Computed values

1. hexagonal RbNa2Sc2InO6(0001) surface in P6_3/mmc: HSE06, as a correction to r²SCAN ionisation energy by HSE06 at the most stable face 1.74 eV, electron affinity by HSE06 -2.51 eV
2. orthorhombic InNHF(120) surface in Pmn2_1: HSE06, as a correction to r²SCAN+rVV10 (remark: a learned potential puts a cut that couldn't be used 0.19 J/m² lower) ionisation energy by HSE06 at the most stable face 7.09 eV, electron affinity by HSE06 4.66 eV
3. triclinic K2SeS4(001) surface in P-1: HSE06, as a correction to r²SCAN+rVV10 ionisation energy by HSE06 at the most stable face 5.17 eV, electron affinity by HSE06 3.14 eV
4. triclinic Cs3LuH6(110) surface in P-1: HSE06, as a correction to r²SCAN (remark: about 1.1 eV more on a face of like energy) ionisation energy by HSE06 at the most stable face 4.16 eV, electron affinity by HSE06 0.27 eV
5. tetragonal TlAl3P4S16(110) surface in P-4: HSE06, as a correction to r²SCAN+rVV10 ionisation energy by HSE06 at the most stable face 7.26 eV, electron affinity by HSE06 4.58 eV
6. rhombohedral TlCO3(0001) surface in R-3: HSE06, as a correction to r²SCAN+rVV10 ionisation energy by HSE06 at the most stable face 6.18 eV, electron affinity by HSE06 3.20 eV
7. triclinic Li4HgCdSn2S8(001) surface in P1: HSE06, as a correction to r²SCAN+rVV10 ionisation energy by HSE06 at the most stable face 7.14 eV, electron affinity by HSE06 4.20 eV
8. tetragonal Rb6Mg2O5(111) surface in P4_2/mnm: HSE06, as a correction to r²SCAN (remark: a learned potential puts a cut that couldn't be used 0.06 J/m² lower) ionisation energy by HSE06 at the most stable face 3.23 eV, electron affinity by HSE06 0.40 eV
9. Cd2Al2Te5 in C2, (101) surface: HSE06, as a correction to r²SCAN+rVV10 ionisation energy by HSE06 at the most stable face 5.85 eV, electron affinity by HSE06 3.42 eV
10. RbScO2 in P63/mmc, (0001) surface: HSE06, as a correction to r²SCAN ionisation energy by HSE06 at the most stable face 1.81 eV, electron affinity by HSE06 -3.28 eV